crystal & space group & case & functional & remark & result \\
\hline
aqueous Si(SiH₃)₃–Br + H2O reaction (Si–Br cleavage, cluster model of Si following a halogen etch) & - & associative reaction in pure water with 6 more waters included explicitly & ωB97M-V/SMD//B3LYP-D4 & this method missed its lab check; the change with temperature is unreliable; rough, as its top isn't a saddle & Gibbs free energy barrier at 80 °C (largest rise from the reactants or any preceding minimum) 34.5 kJ mol⁻¹; log10(k_Eyring/s⁻¹) per bond at 80 °C in pure water 7.8; Gibbs free energy barrier at 160 °C (largest rise from the reactants or any preceding minimum) 47.5 kJ mol⁻¹; log10(k_Eyring/s⁻¹) per bond at 160 °C in pure water 7.2 \\
h-boron nitride & - & defect pair of a silicon-on-boron substitution and a beryllium-on-boron substitution (Si(B)–Be(B)), defect charge 0, lattice constants taken from experiment & r2SCAN & such values missed their lab check, which had only other elements & initial-state ΔE_B(B 1s), defective minus perfect crystal, for a single atom 3.4 Å from the defect centre (highest signed value of 3 site types there) 0.98 eV; B 1s binding energy shift from the defect-free crystal in the initial-state approximation, for one atom 3.8 Å from the defect centre (lower value of 2 site types at this distance) -0.77 eV; initial-state chemical shift of the boron 1s binding energy, referenced to the perfect lattice, for the atom with the higher value of 2 distinct kinds lying 3.8 Å from the centre of the defect 1.01 eV; initial-state shift in B 1s core-electron binding energy (ΔCEBE) from its perfect-crystal value, for a single atom 3.9 Å from the defect center 0.23 eV \\
CH₃CH₂I* dissociation into CH₂CH₂I* + H* on the Ir(111) surface at an acac coverage of 3.1 nm⁻² & - & 1.61 nm² cell, acac: acetylacetonate & r2SCAN+rVV10//rev-vdW-DF2 & the same calculation in rev-vdW-DF2 missed its lab check on clean surfaces' barriers; the layer has a lower arrangement that the search missed; the barrier may be too high, as the path starts above the reactants' lowest state; the layer rearranges into a higher form than its reference, and a lower one may exist; the search may have missed a lower arrangement of the layer; it binds differently on the clean surface; the clean surface's cell may differ in width & transition-state destabilization relative to the clean surface, both energies referenced to the gas (positive = less stable) 1.99 eV \\
amorphous In-Ga-O with In:Ga = 1:2 & - & O atom (bonded to 1 In and 3 Ga; 3.84 Å from the defect) at an O vacancy holding one H (charge +1; as H on metal; the missing O was bonded to 3 In and 1 Ga; nearest metals Ga at 1.9 Å, In at 2.1 Å, In at 2.3 Å, In at 2.7 Å and In at 3.6 Å) & HSE06 on r2SCAN geometries & such values missed their lab check; a learned potential made the glass & ¹⁷O C_Q -2.77 MHz \\
amorphous mixed oxide of indium, gallium and zinc in the atomic proportions 2:1:1 & - & O atom (bonded to 2 In and 1 Ga at 1.81 to 2.17 Å), quenched sample no. 8, free of defects & r2SCAN & such values missed their lab check; a learned potential made the glass & ¹⁷O C_Q 4.64 MHz; asymmetry parameter of the nuclear quadrupole interaction 0.39 \\
one Bi adatom at the A step of Pd(111), the step with a square microfacet & - & - & transition-state theory on PBEsol & the same calculation in r2SCAN+rVV10 missed its lab check on barriers & Γ_edge per path for hops along the step foot at 25 °C 180000 s⁻¹; Γ_edge per path for hops along the step foot at 100 °C 4.7e+06 s⁻¹; Γ_edge per path for hops along the step foot at 250 °C 1.9e+08 s⁻¹; Γ_edge per path for hops along the step foot at 400 °C 1.5e+09 s⁻¹ \\
amorphous In-Ga-Zn oxide (In:Ga:Zn = 1:4:1) & - & O atom (bonded to 2 In and 1 Ga at 1.83 to 2.14 Å), defect-free, quenched sample 7 & r2SCAN & such values missed their lab check; a learned potential made the glass & ¹⁷O C_Q 5.50 MHz; asymmetry parameter of the nuclear quadrupole interaction 0.47 \\
H₂O on the (100) surface of rhodium & - & - & optB88-vdW//rev-vdW-DF2 & the same calculation in rev-vdW-DF2 missed its lab check & E_ads (negative if bound) -0.53 eV \\
2H-molybdenum disulfide & P6₃/mmc & defect pair of a carbon-on-sulfur substitution and a carbon-on-sulfur substitution (C(S)–C(S)), 2H polytype, at the measured lattice, charge -2, D3h symmetry, local vibrational mode: the 3rd highest of 4, shared by the defect's C and C, 2-fold degenerate & r2SCAN & - & KE(C)/KE(mode) for one of the defect's two C atoms 0.50; proportion of the vibrational mode's kinetic energy carried by the other atom of the defect's C pair 0.48 \\
C (carbon) & Fd-3m & substitutional sulfur (S(C)), spin magnetic moments of 0 and 1 μB in charge states +2 and +1, respectively & HSE06 & such energies were too low in their lab check & vertical photoluminescence energy for electron capture at charge +2 2.41 eV; vertical defect-to-conduction-band transition energy, initial charge +1 3.36 eV; vertical PL energy, valence band hole captured by the defect at q = +1 1.94 eV; vertical valence-band-to-defect transition energy, initial charge +2 2.89 eV \\
Pt₂Si (diplatinum silicide) & I4/mmm & freestanding 1.22 nm thick membrane with (112) surface orientation, made, 6 atomic layers thick, [11-1] transport direction, T = 300 K & PBEsol + non-self-consistent spin-orbit coupling on rescaled r2SCAN geometries & not checked against measurements & ballistic conductance per unit width at E − E_F = -0.2 eV 7.80 G₀/nm; ballistic conductance per unit width at E − E_F = -0.1 eV 7.77 G₀/nm; ballistic conductance per unit width at E − E_F = +0.1 eV 7.36 G₀/nm; ballistic conductance per unit width at E − E_F = +0.2 eV 8.85 G₀/nm \\
amorphous mixed oxide of indium, gallium and zinc in the atomic proportions 2:1:3 & - & O atom (bonded to 2 In and 2 Zn; 3.33 Å from the defect) at an O vacancy holding one H (charge -1; as H on metal; the missing O was bonded to 2 In and 2 Zn; nearest metals Zn at 1.8 Å, Zn at 1.9 Å, In at 2.4 Å, In at 3.1 Å and Zn at 3.5 Å) & LAK on r2SCAN geometries & such values missed their lab check; a learned potential made the glass; the structure isn't a minimum in HSE06; it may ionize in a larger cell; metals trap two of the electrons, and in HSE06 such forms are almost never as stable as charge +1 & ¹⁷O C_Q 3.31 MHz \\
reaction Al(CH3CH(CH2)CH3)3I* + ZrI3* → Al(CH3CH(CH2)CH3)2I* + Zr(CH3CH(CH2)CH3)I3* on Al-terminated D023-ZrAl3(110) & - & - & rev-vdW-DF2 & this method puts whole depositions too far uphill; an adsorbate has partly split & Δ_rE for separately adsorbed species -0.51 eV \\
free-standing ZrO₂ slab (parent phase: tetragonal P42/nmc, orientation: (110), cation layers: 6) & - & top and bottom surfaces each with 2 HF added per 26 Å², Miller indices of the 3.6 × 3.6 × 5.2 Å cell & r2SCAN+rVV10 & not checked against measurements; it may have no barrier to the lower form; only metastable & specific surface energy (mean of both faces, relative to the crystal and free HF at 0 K) -1.00 J m-2; energy above the monoclinic bulk (space group P21/c), with HF referenced to the free molecule at 0 K -215.0 meV per cation; relative energy (vs. this slab's lowest-energy structure found) 4 meV per cation \\
aqueous-phase HF attack that cleaves the Hf–O bond of the Hf-silicate model cluster HfF₃-OSi(OH)₃ & - & microsolvated by 3 extra waters, 1 mol/L etchant, metal binds the entering ligand first & ωB97M-V/SMD//B3LYP-D4 & this method missed its lab check; includes the metal's uptake of water; the metal may hold too few waters; forms with a further bridge, which can be much lower, were left out & G(TS1) − G(separated reactants) for Hf–F bond formation with H transfer at 25 °C -48.9 kJ mol⁻¹; free energy of intermediate 1 (bond not yet cleaved, new ligand other than water bound to the metal) at 25 °C with respect to the separated reactants -82.1 kJ mol⁻¹; free energy of intermediate 2, with the bond unbroken and a new non-aqua ligand on the metal centre, relative to the isolated reactants at 25 °C -92.7 kJ mol⁻¹; Gibbs free energy change from the isolated reactants to transition state 3 (hafnium–oxygen bond scission) at 25 °C -72.2 kJ mol⁻¹ \\
c-silicon & - & defect pair of substitutional tellurium and substitutional aluminum (Te(Si)–Al(Si)), charge 0, spin 1/2, about C3v symmetry, nucleus: Si with 4 Si at 2.35 to 2.36 Å, 3.64 Å from the atom with the most spin, mean of 6 alike & PBEsol on HSE06 geometries & the cell is far too small for this state & local spin population from Voronoi analysis 0.011 electrons \\
aqueous cleavage of the Si-P bond of SiH2(OH)-PH2 (a cluster model of phosphorus-doped silicon) by acid hydrolysis with H3O⁺ & - & with 3 extra water molecules treated explicitly, 1 mol L⁻¹ etchant, direct pathway involving no adduct & B3LYP-D4/C-PCM & this method missed its lab check; probably too high, as the hydronium must stay beside the bond & ΔG(lower → upper point) at T = 25 °C using the barrier-determining pair from ωB97M-V 62.0 kJ mol⁻¹ \\
amorphous Ga-Zn-O with Ga:Zn = 1:1 & - & Zn atom (bonded to 4 O; 3.92 Å from the defect) at an O vacancy with one H 2.4 Å away (charge -1; as H on metal; the missing O was bonded to 1 Ga and 2 Zn; the metals nearest to the vacant site are Ga at 1.4 Å, Zn at 1.6 Å, Zn at 1.7 Å, Ga at 3.3 Å and Ga at 3.4 Å) & LAK on r2SCAN geometries & such values missed their lab check; a learned potential made the glass; metals trap two of the electrons & ⁶⁷Zn C_Q -8.1 MHz \\
Ge(100)-(2×1):Br with one Br per dimer atom & - & etch step (*Ge)GeBr3 + Cl2(g) → *GeCl + GeBr3Cl(g) (Cl2 breaking the last Ge-Ge back bond; once the site has reacted with 2 Br2), simulation cell of 1.28 nm² & r2SCAN+rVV10 & includes the strain of a crowded layer; its k-points omit Γ, so the gap may be too wide; may include the relief of strain in an etched pit & E_HOMO − E_vac of the slab (after the step, any gaseous product desorbed) -6.13 eV; vacuum-referenced energy of the slab's lowest unoccupied state after reaction and desorption of any volatile product -4.76 eV \\
the reaction Mo(acac)3* → Mo(CH3C(O)CC(CH3)O)(acac)2* + H* on Mo(110) precovered with 6.8 NH per nm² & - & 1.75 nm² cell, acac: acetylacetonate & RPBE//rev-vdW-DF2 & the reactant is unbound in this method, so this means little & energy barrier for the surface reaction from the adsorbed initial state 0.26 eV \\
TiO₂(101) (anatase, clean surface) & - & W atom (bonded to 6 C) of intact adsorbed W(CO)6, adsorbate coverage of 0.86 per nm² & r2SCAN+rVV10 & - & shortest W-C bond distance 2.02 angstrom; longest W-C bond distance 2.06 angstrom; vertical distance above the highest heavy atom of the adsorbate-free surface 3.5 angstrom \\
O vacancy near the amorphous HfO₂/amorphous SiO₂ interface (model 2) & - & 1.8 Å into the amorphous HfO2 from interface 1, total charge 0, reaction: among the atoms of the O vacancy + H2, a step that breaks Hf-O, Hf-O, Hf-H, Hf-H, Hf-O and Hf-O and forms Hf-H, Hf-H, Hf-O and Hf-H & HISS & one path at one site in one model; not checked against measurements & initial-state energy on the reaction path, measured from the bare neutral site and isolated H₂ -1.06 eV; energy of the reaction-path end point relative to the neutral site and H₂ at infinite separation -1.86 eV \\
ordered Ga₀.₅Al₀.₅Sb & P-4m2 & phosphorus interstitial defect (Pᵢ), ordered alloy & r2SCAN+rVV10 & - & d_min(P–Ga), q = +1 2.28 angstrom; d_min(P–Ga), q = 0 2.35 angstrom; d_min(P–Ga), q = -1 2.31 angstrom \\
formation of AlF* and N(CH₃)₂* from Al(N(CH₃)₂)F* on the Ni₂Al₃(10-11) surface terminated by aluminum & - & - & rev-vdW-DF2 & - & breaking Al-N bond distance at the TS 2.91 angstrom; TS imaginary mode frequency with a frozen slab (absolute value) 156 cm⁻¹; zero-point energy correction to the forward activation energy -0.05 eV \\